Computed values

Crystal & Theory & Remark & Allen-Feldman thermal conductivity at 300 K [W/(m K)] & Thermal diffusivity at 300 K [mm²/s] \\
\hline
amorphous Zr54La31Hf15 oxide & r²SCAN+rVV10 & a learned potential made the glass; this method failed its lab check; its conductivities tend to be low & 0.852 & 0.361 \\